(100)-oriented rock-salt ZrN surface in Fm3̄m, cubic by r²SCAN → non-dissociative CH₄ adsorption energy with the r2SCAN functional -0.15 eV
(010)-oriented PtAgAsS₂ surface in Cmc2₁, orthorhombic by r²SCAN → non-dissociative CH₄ adsorption energy with the r2SCAN functional -0.14 eV
(110)-oriented In₅As₃Se₃ surface in Pmm2, orthorhombic by r²SCAN → non-dissociative CH₄ adsorption energy with the r2SCAN functional -0.14 eV
(0001)-oriented PtK₆Sb₂ surface in R3̄m, rhombohedral by r²SCAN → non-dissociative CH₄ adsorption energy with the r2SCAN functional -0.08 eV